DFT results

1. Ir7NiRh4 in No. 2: r²SCAN states at the Fermi level per eV per atom of its element (Ni 3d) 1.22, states at the Fermi level per eV per atom of its element (Rh 4d) 1.21, states at the Fermi level per eV per atom of its element (Ir 5d) 0.99